Y2Si2O7 (#11) by DD-RSH-CAM with spin-orbit coupling → calculated bandgap 9.06 eV
orthorhombic ZnAs by r²SCAN → static εr 23.0
AgMg2InSe4 (Pmn21), (110) surface by r²SCAN → surface energy per unit area 0.37 J/m²
Sc2BiSe (#187) by r2SCAN+rVV10 → hyperbolic bandwidth 0.00 eV, C* 3, CIELAB L* 65, colour coordinate a* 3, CIE b* 0.0, minimum plasma energy over polarizations 3.00 eV